Computed values

Task: estimate the PBE+D3(BJ) result for TiSSe in P3m1.
Answer: volume per atom 19 Å³ per atom

Task: estimate the r2SCAN result for B<sub>2</sub>GaSb<sub>3</sub> in P3m1, no. 156 (remark: doubtful: the result may have an error that comes from the set-up or the analysis).
Answer: mean distance between the Sb site and its first-shell neighbors 2.383 Å

Task: estimate the PBEsol result for O<sub>3</sub>Pb<sub>2</sub>Zn in C2/m, no. 12 (remark: without LO-TO splitting).
Answer: top zone-centre optical mode 529 cm⁻¹

Q: What does MEAM (force field) give for FeMnNi<sub>6</sub> in P4/mmm, no. 123 (ε_[001] = +3%, uniaxial)?
A: The volume per atom is 11 Å³ per atom.

Q: What does PBEsol give for ordered Sn<sub>1.5</sub>Si<sub>1.5</sub>N<sub>4</sub> in P-6, no. 174?
A: The electron effective mass is 0.28 m0.

Q: What does PBEsol give for NbO<sub>6</sub>Sr<sub>2</sub>Ti in P4/mmm, no. 123 (ε<sub>biax</sub> = +1.5% in the (110) plane)?
A: The strain perpendicular to the (110) plane is -1.111 %.

Task: estimate the PBE+D3 result for ordered Ga<sub>0.75</sub>Al<sub>0.25</sub>P in Amm2, no. 38 (P = 3 GPa).
Answer: calculated minimum direct band gap 1.666 eV

Q: What does Stillinger-Weber (force field) give for ordered Zn<sub>0.5</sub>Hg<sub>0.5</sub>Se<sub>0.5</sub>Te<sub>0.5</sub> in Pmm2, no. 25 (ε<sub>biax</sub> = +0.5% in the (100) plane)?
A: The frequency of the lowest Γ-point optical mode (negative values denote imaginary frequencies) is 79.43 cm⁻¹.